Simulation summary

## SrPa2Se6 [No. 162]
HSE06 results
computed E_gap: 2.40 eV

## K4CdPd3O8 [No. 12]
HSE06 results
computed E_gap: 1.91 eV

## Y4MgAg2Au [R-3m]
r2SCAN results
computed E_gap: 0.00 eV

## Ca2Au6Ge [Fm-3m]
HSE06 results
computed E_gap: 0.00 eV

## CuP2S6 [C2/c]
r2SCAN results
computed E_gap: 0.00 eV

## Li4Pb3O8 [No. 166]
r2SCAN results
computed E_gap: 1.58 eV

## N4I [No. 33]
r2SCAN+rVV10 results
computed E_gap: 0.00 eV

## HfIr [No. 63]
r2SCAN results
computed E_gap: 0.00 eV

## La4CoRh [C2/m]
r2SCAN results
computed E_gap: 0.00 eV

## Ta3Ru2Pt [Pmma]
r2SCAN results
computed E_gap: 0.00 eV

## Ca3Au7Si2 [No. 10]
r2SCAN results
computed E_gap: 0.00 eV

## NiTiTe2 [Cmce]
r2SCAN+rVV10 results
computed E_gap: 0.00 eV

## ordered InTe0.5Se0.5 [No. 141]
HSE06 results
computed E_gap: 0.00 eV

## YSc3S6 [P21/m]
HSE06 results
computed E_gap: 1.56 eV

## NaCeNiSe3 [No. 11]
HSE06 results
computed E_gap: 0.24 eV

## BaAuSeF [No. 67]
HSE06 results
computed E_gap: 2.39 eV

## Na5ErMo4O16 [No. 88]
HSE06 results
remark: 4f levels left out
computed E_gap: 5.32 eV

## ZnNiCr4O8 [No. 8]
HSE06 results
computed E_gap: 3.87 eV

## Fr3Rb2AuSb2 [No. 166]
HSE06 results
computed E_gap: 1.31 eV

## Ba2OTe [No. 129]
HSE06 results
computed E_gap: 2.61 eV
expt.: optical gap 3.0 eV (approximate value)

## Ca4Pd3 [No. 15]
r2SCAN results
computed E_gap: 0.00 eV

## Au5ZnBi [No. 123]
HSE06 results
computed E_gap: 0.00 eV

## KInP2S7 [No. 5]
HSE06 results
computed E_gap: 3.20 eV

## Y5Rh4Cu [No. 123]
r2SCAN results
computed E_gap: 0.00 eV